Computed values

According to r2SCAN, an In atom (bonded to 4 O; to 6 O without the defect; 3.38 Å from the defect) at an O vacancy holding one H (charge +1; as H on metal; the missing O was bonded to 1 In and 2 Ga; nearest metals Ga at 1.8 Å, Ga at 2.2 Å, In at 3.3 Å, In at 3.4 Å and Ga at 3.5 Å) in amorphous In-Ga-Zn oxide (In:Ga:Zn = 1:2:1) (remark: such values missed their lab check, which had only other elements; a learned potential made the glass) has a quadrupole coupling C_Q of ¹¹⁵In of -290 MHz and a field-gradient asymmetry η of 0.32.
At the r2SCAN level, the recoil ejection of HfBr from the surface of hydroxylated monoclinic HfO2(001), with 7.6 bridging OH per nm², then modified (OH replaced by Br: 0.9 per nm²) (kick along the outward normal to the group HfBr as a whole, which has 6 Hf-O bonds to the surface and whose Hf lies 2.44 Å below the highest atom, 1.06 nm² cell at 0 K) shows a mean length of its Hf-O bonds to the surface (before the kick) of 2.12 Å, a Hf-Br bond length within the group (before the kick) of 2.81 Å, a total Bader charge of the group (before the kick) of 1.92 e, a Bader charge of the kicked Hf (before the kick) of 2.63 e and a mean Bader charge of the O bonded to it (before the kick) of -1.32 e.
At the r2SCAN molecular dynamics level, one impact of a neutral 50 eV Ar atom on clean (110)-oriented tungsten surface (0° off normal, aimed 0.1 Å from the center of the most open top-layer hollow, initial line of flight 1.57 and 1.73 Å from two top W atoms, T_sub = 0 K, depth w.r.t. the uppermost host atom (+ below, − above)) (remark: one trajectory, not a mean) shows a kinetic energy of the slab (at 28.1 fs) of 3.39 eV, a kinetic energy of the slab (at 34.8 fs) of 9.57 eV, a kinetic energy of the slab (at 39.3 fs) of 14.85 eV, a kinetic energy of the slab (at 61 fs) of 26.34 eV, a kinetic energy of the slab (at 93 fs) of 18.89 eV and a kinetic energy of the slab (at 112.5 fs) of 15.39 eV.
According to harmonic transition-state theory on RPBE//rev-vdW-DF2, the reaction HI* → H* + I* on Mo(110) precovered with 1.7 PhEt per nm² (1.75 nm² cell, PhEt: ethylbenzene) (remark: the search may have missed a lower arrangement of the layer; the saddle is mainly another motion than the bond's breaking) has a log10 of the forward rate constant in s⁻¹ (200 °C) of 12.3, a log10 of the forward rate constant in s⁻¹ (300 °C) of 12.3, a log10 of the forward rate constant in s⁻¹ (400 °C) of 12.4 and a log10 of the backward rate constant in s⁻¹ (300 °C, per site at unit coverages) of -9.4.
At the HSE06 level, the near-interface indium dangling bond (backed by two arsenic atoms and one oxygen atom) in a stack of Al2O3 on indium-terminated InAs(001) (bottom cation-terminated (001) InAs/Al2O3 interface #2, site 0.5 Å into InAs) (remark: one site in one model) shows a net spin moment (charge state +1) of 0.00 μB, a length of the In atom's shortest bond, to O (charge state +1) of 2.065 Å and an intrinsic atomic orbital (IAO) charge of the In atom (charge state +1) of 0.71 e.
At the r2SCAN level, the (112)[1-10] symmetric tilt grain boundary in C11b WSi2 (pulled along its normal at 0 K with the lateral lattice held, 42-site bicrystal 4.5 Å across at its narrowest with boundaries 14 Å apart, 450 eV cutoff, strain counted from the clean bicrystal's length, tension positive) (remark: not fully relaxed) shows a normal stress (at 12% strain) of 15.5 GPa.
At the r2SCAN level, an In atom (bonded to 6 O; 3.68 Å from the defect) at an O vacancy (charge 0; the missing O was bonded to 1 In and 3 Zn; nearest metals Zn at 1.6 Å, In at 1.6 Å, Zn at 2.2 Å, Zn at 2.8 Å and In at 3.3 Å) in amorphous In-Zn oxide (In:Zn = 1:2) (remark: such values missed their lab check, which had only other elements; a learned potential made the glass; it may ionize in a larger cell) shows a quadrupole coupling C_Q of ¹¹⁵In of -101 MHz and a field-gradient asymmetry η of 0.80.
At the HSE06 ΔSCF level, an In atom (bonded to 5 O at 2.08 to 2.19 Å; 2.7 Å from the defect's centre; 3.5 Å into the amorphous In2O3 from the interface) at interstitial H (charge +1; 2.1 Å into the amorphous In2O3 from the interface) in a stack of amorphous HfO2 on amorphous In2O3 (remark: atoms' shifts narrowly missed their lab check; one small model of the interface) shows a core-level In 3d binding-energy shift (relative to the mean line inside the amorphous In2O3 without the defect) of 0.35 eV.
At the TASK level, an O vacancy near the interface of amorphous HfO2 on monolayer WSe2 (interface 1, depth 3.2 Å into a-HfO2, 3 hafnium neighbors) (remark: one site in one model; shallow levels aren't counted; a nearby site is lower; a lower state of another sort isn't counted; the defect moves or rebonds away from this site; a lower structure may be missing) shows a stable charge across the gap of monolayer WSe2 of 2 e.
According to optB86b-vdW, a bilayer of GaSe-type GaInS2 (S-In-Ga-S from the bottom) on GaSe midway between AbbA BaaB and AbbA CbbC stacking (stacking notation starts at the bottom, capitals mark anions, common in-plane lattice imposed on the layers) (remark: not checked against measurements) has an electrostatic potential step (vacuum above minus below) of 250.0 mV.
According to r2SCAN, an In atom (bonded to 6 O; 3.60 Å from the defect) at an O vacancy with one H 2.6 Å away (charge -1; as H on metal; the missing O was bonded to 3 In; the metals nearest to the vacant site are In at 1.6 Å, In at 2.2 Å, In at 2.5 Å, In at 2.8 Å and Ga at 3.0 Å) in indium gallium oxide (amorphous, 3 In per 1 Ga) (remark: not checked against measurements; a learned potential made the glass; it may ionize in a larger cell; metals trap two of the electrons, and in HSE06 such forms are almost never as stable as charge +1; without the cell's charged background, about 0.2 eV higher per unit of positive charge; with the core hole its sign may differ) has an initial-state In 1s binding-energy shift (relative to its element's mean in the defect-free film) of 0.20 eV and an initial-state In 1s binding-energy shift (relative to the same atom without the defect) of 0.15 eV.
At the r2SCAN+rVV10 level, the reaction Co(OCH3)* + Cl* + CH3OH(g) → Co(OCH3)2* + HCl(g) at the added Co atom (originally bonded to 4 Cl) on (10-14) CoCl2 with one additional CoCl2 unit (A = 1.49 nm² per surface cell) (remark: not checked against measurements) shows a reaction energy of the ligand's uptake of 0.39 eV.
According to optB88-vdW//rev-vdW-DF2, the reaction Al(N(CH3)2)3* → Al(N(CH3)2)2* + N(CH3)2* on Al-terminated RuAl(100) precovered with 2.5 (Cp) per nm² (lateral cell area: 1.61 nm²) (remark: the same calculation in rev-vdW-DF2 missed its lab check on clean surfaces' barriers) has an activation barrier from the adsorbed reactant of 0.85 eV.
According to HSE06, a complex of In on the Ga site and a N-site vacancy in alpha-GaN (ground-state structure at each charge state q) (remark: a charge isn't stable at this strain; not checked against measurements) has a transition level above the valence band top at a hydrostatic volume change of -1.5% (+2/+1) of -0.105 eV, a transition level above the valence band top at -2% biaxial strain in the (001) plane (+2/+1) of -0.294 eV and a transition level above the valence band top at -1% strain under uniaxial stress along [100] in the most favourable orientation (+2/+1) of -0.080 eV.
According to ωB97X-D3(BJ), the post-reaction complex for the gas-phase ligand metathesis Pt(CH3)2F4 + Al(CH3)3 → Pt(CH3)3F3 + Al(CH3)2F (spin multiplicity 1) has an entropy at 298 K and 1 bar relative to the separated reactants of -204.5 J/(mol K), a F-Al distance (additional bond between the two reactants) of 1.80 Å, a F-Al Mayer bond order (additional bond between the two reactants) of 0.64 and a total Hirshfeld charge on the first reactant's atoms of -0.13 e.
At the optB88-vdW//rev-vdW-DF2 level, the dissociation of adsorbed CH3N(CH3)CH2CHN(CH3)CH3 into adsorbed CH3N(CH3)CHCH2 and N(CH3)2 on the Al-terminated NiAl(100) surface (remark: not checked against measurements) shows a reaction energy (each species adsorbed separately) of -1.55 eV.
At the r2SCAN level, a Ga atom (bonded to 4 O; 3.67 Å from the defect) at interstitial H (charge +1; as a hydroxyl; nearest metals Ga at 2.4 Å, Ga at 2.7 Å, Ga at 3.1 Å, Ga at 3.3 Å and Ga at 3.3 Å) in amorphous Ga2O3 (remark: such values missed their lab check; a learned potential made the glass) shows a quadrupole coupling C_Q of ⁷¹Ga of 13.0 MHz and a field-gradient asymmetry η of 0.27.
At the HSE06 ΔSCF on r2SCAN geometries level, the metal atom (of those within 4 Å) whose 1s level changes most at interstitial H (charge +1) in melt-quenched amorphous InGaZnO4 (quench rate 270 K/ps) (remark: not checked against measurements; a learned potential made the glass; without the cell's charged background, about 0.2 eV higher per unit of positive charge; most sites include a lasting rearrangement of the glass) shows a core-level In 3d binding-energy shift (relative to its element's mean in the defect-free film, mean over 9 sites where that is In) of 0.28 eV, a core-level In 3d binding-energy shift (relative to its element's mean in the defect-free film, lowest of 9 sites where that is In) of -0.07 eV, a core-level In 3d binding-energy shift (relative to its element's mean in the defect-free film, highest of 9 sites where that is In) of 0.81 eV and a core-level In 3d binding-energy shift (relative to its element's mean in the defect-free film, mean over the 4 sites where it's bonded to 5 O) of 0.42 eV.
According to r2SCAN, Sn_i migration in TiB2 [P6/mmm] has a Bader charge of Sn (in the lowest state) of -0.38 e, a magnetic moment of Sn (in the lowest state) of 0 μB, a relaxation volume (in the lowest state) of 28.9 Å³, a shortest Sn-B distance (in the lowest state) of 2.05 Å and a shortest Sn-Ti distance (in the lowest state) of 2.52 Å.
According to DD-PBE0 on HSE06 geometries, a complex of Au on a lattice site and Se on a lattice site in c-Si (charge 0, spin 1/2, about Cs symmetry, nucleus: Si with 4 Si at 2.36 to 2.37 Å, 3.79 Å from the atom with the most spin, mean of 2 alike) (remark: sensitive to the k-mesh; the isotropic part lacks core polarization) has an isotropic ²⁹Si hyperfine coupling a of -22.7 MHz and an axial ²⁹Si hyperfine coupling b (A∥ = a + 2b) of -3.78 MHz.
At the r2SCAN+rVV10 level, a free-standing (010) film of 6 cation layers cut from polar orthorhombic (Pca21) ZrO2 (polar axis c, with 2 HF taken up on each face per 27 Å² cell) (remark: not checked against measurements) shows an effective coordination number in cation layer 1 (counted from the surface, mean of both faces) of 6.6, an effective coordination number in cation layer 2 (counted from the surface, mean of both faces) of 6.8 and an effective coordination number in cation layer 3 (counted from the surface, mean of both faces) of 6.8.
According to r2SCAN+rVV10//rev-vdW-DF2, dissociation of adsorbed SiH4 into adsorbed SiH3 and adsorbed H on Ni-terminated δ-Ni2Si(100), axes ordered b < a < c, at a PF3 precoverage of 2.9 nm⁻² (lateral cell area: 1.05 nm²) (remark: the same calculation in rev-vdW-DF2 missed its lab check on clean surfaces' barriers; the layer rearranges into a higher form than its reference, and a lower one may exist) has a reverse activation barrier from the separately adsorbed products of 0.30 eV.
At the PBEsol level, the band of the Si-O stretch of OH bonded to Si (mixed with the motion of the slab's own bonds; the lower in wavenumber of 2 such; 4 modes per cell) at the reacting site before the step O-H* + SiMe3(NEt2) → O-SiMe2(NEt2)* + CH4 on amorphous SiO2 with 4.1 OH/nm² (A_cell = 1.5 nm²) (remark: not checked against measurements; one small patch, and a learned potential made the glass) shows an infrared intensity (per cell, field normal to the surface) of 230 km/mol.
According to DD-RSH-CAM, Pt on the Ga site in ordered Ga0.875Al0.125As [F-43m] (chemically ordered alloy, 4a site, 4 As neighbors, mean bond length 2.46 Å) has a distance from the Pt atom to its nearest neighbour, As (charge +1) of 2.40 Å, a displacement of the Pt atom from the lattice site (charge +1) of 0.10 Å, a distance from the Pt atom to its nearest neighbour, As (charge 0) of 2.39 Å, a displacement of the Pt atom from the lattice site (charge 0) of 0.09 Å, a distance from the Pt atom to its nearest neighbour, As (charge -1) of 2.42 Å and a displacement of the Pt atom from the lattice site (charge -1) of 0.10 Å.
According to B3LYP-D4/C-PCM, the first transition state in the aqueous cleavage of the Mo-O bond of MoO2(OH)-OMoO2OH (a cluster model of MoO3) by oxalic acid (3 further explicit waters, etchant at 1 mol/L, a path on which the metal first binds the new group; at this point: Mo-O forms) has a Mo-O distance (bond to the leaving group) of 1.902 Å, a magnitude of the imaginary frequency of 78 cm-1, a Mo-O distance (forming bond) of 3.179 Å and an angle between the forming bond and the bond to the leaving group of 74 degrees.
According to r2SCAN with HSE06 band edges, Co on the Ta site in ferroelectric LiTaO3 [R3c] (best-case growth conditions for incorporation, μ_Co = -1.77 eV and μ_Ta = -8.36 eV with the elemental standard states as zero) (remark: not checked against measurements) has a formation energy with Fermi level at valence band top (charge -3) of 10.37 eV and a formation energy with Fermi level in mid gap of 1.74 eV.
At the HSE06 level, Cr on the Al site in wurtzite AlN (charge +2, spin 1/2, about Cs symmetry, nucleus: Cr with 4 N at 1.79 to 1.81 Å, part of the defect and with the most spin) shows a net spin on the atom (in its Voronoi cell) of 1.088 electrons, a net s spin on the atom (in its PAW sphere) of 0.009 electrons, a net p spin on the atom (in its PAW sphere) of -0.001 electrons and a net d spin on the atom (in its PAW sphere) of 1.079 electrons.
According to PBEsol, grain boundary diffusion of B along the Σ3(111)[1-10] symmetric tilt boundary of fcc Rh (remark: the same calculation in r2SCAN missed its lab check) has an energy of the substitutional B above the most stable state of B there of 1.26 eV and an energy of the interstitial B above the most stable state of B there of 0.00 eV.
At the r2SCAN level, Fe_i migration in Ti3SiC2 [P63/mmc] shows a Bader charge of Fe (at the transition state) of -0.85 e, a magnetic moment of Fe (at the transition state) of 1.88 μB, a relaxation volume (at the transition state) of 10.2 Å³, a shortest Fe-Si distance (at the transition state) of 2.18 Å and a shortest Fe-Ti distance (at the transition state) of 2.51 Å.
At the r2SCAN molecular dynamics level, one impact of a neutral 25 eV H atom on bare MgO(100) surface (incident along the normal, aimed at a point 0.1 Å from the highest Mg atom, on a line that passes 0.10 Å from Mg at the top and 0.09 Å from O 2.1 Å below the top, slab at 0 K, depths below the host's highest atom, negative above it) (remark: the pseudopotentials make the closest collision's repulsion too high; one trajectory, not a mean) shows a distance from the projectile to its nearest atom (at 0.1 fs) of 3.35 Å, a distance from the projectile to its nearest atom (at 1 fs) of 2.72 Å, a distance from the projectile to its nearest atom (at 1.9 fs) of 2.09 Å, a distance from the projectile to its nearest atom (at 2.9 fs) of 1.47 Å, a distance from the projectile to its nearest atom (at 3.9 fs) of 0.85 Å and a distance from the projectile to its nearest atom (at 4.4 fs) of 0.68 Å.
At the r2SCAN level, an O atom (bonded to 1 In and 2 Ga at 1.91 to 2.12 Å) in a-In–Ga–Zn–O with cation ratio In:Ga:Zn = 1:4:1 (defect-free quenched configuration #8) (remark: such values missed their lab check; a learned potential made the glass) shows a quadrupole coupling C_Q of ¹⁷O of 3.62 MHz and a field-gradient asymmetry η of 0.53.
At the ωB97M-V//ωB97X-D3(BJ) level, the gas-phase ligand exchange Rh(MeCp)(chd) + AlCl3 → Rh(chd)Cl + Al(MeCp)Cl2 (chd: 1,3-cyclohexadiene) shows a Eckart tunneling factor at the highest transition state (100 °C) of 1, a Eckart tunneling factor at the highest transition state (200 °C) of 1, a Eckart tunneling factor at the highest transition state (300 °C) of 1 and a Eckart tunneling factor at the highest transition state (400 °C) of 1.